Calculated properties

Q: What does rev-vdW-DF2 give for Ti2PtNiSi2 in Pmn21?
A: The DOS within ~0.4 eV of EF is 0.477 states/eV per atom.

Q: What does rev-vdW-DF2 give for Ti5NbC3N3 in Cm (-2.4% uniaxial strain along [100], other dimensions held)?
A: The DOS within ~0.4 eV of EF is 0.331 states/eV per atom.

Q: What does PBEsol give for CrNbN2 in P4/mmm?
A: The DOS within ~0.4 eV of EF is 0.460 states/eV per atom, the spin polarization near the Fermi level is 3.19 % and the largest local spin magnetic moment μ_spin is 2.060 Bohr magnetons.

Q: What does r²SCAN give for Nb3VO8 in Cmmm (remark: not the ground state)?
A: The DOS within ~0.4 eV of EF is 0.286 states/eV per atom and the spin polarization near the Fermi level is 59.35 %.

Task: estimate the PBE result for ZrVN2 in Pmmm (+2.25% shear strain between [001] and [010]).
Answer: DOS within ~0.4 eV of EF 0.371 states/eV per atom, largest local spin magnetic moment μ_spin 1.760 Bohr magnetons, strain-induced change in total energy 2.191 meV atom⁻¹ and shear stress σs 2.861 GPa

Q: What does LDA give for Mn2AsCl in P4mm (remark: doubtful)?
A: The DOS within ~0.4 eV of EF is 0.445 states/eV per atom.

Task: estimate the PBEsol result for YNiPdAl3 in P63/mmc.
Answer: DOS within ~0.4 eV of EF 0.462 states/eV per atom

Task: estimate the LDA result for ZrTe2 in Cmce.
Answer: DOS within ~0.4 eV of EF 0.323 states/eV per atom